Within r2SCAN, the point defect Au_i in β-trisilicon tetranitride (charge +1) (remark: such values missed their lab check) is found to have an initial-state N 1s core-level shift (CLS) in binding energy vs. pristine bulk, mean over 3 atoms 2.4 Å from the defect centre of 1.33 eV and an initial-state N 1s core-level shift (CLS) in binding energy vs. pristine bulk, mean over 6 atoms 2.9 Å from the defect centre of 0.65 eV.